Computed values

Nb3CSe3 in P21/m | DFT-r2SCAN | average partial charge on niobium by Bader partitioning 1.52 e | average partial charge on carbon by Bader partitioning -1.91 e | average partial charge on selenium by Bader partitioning -0.88 e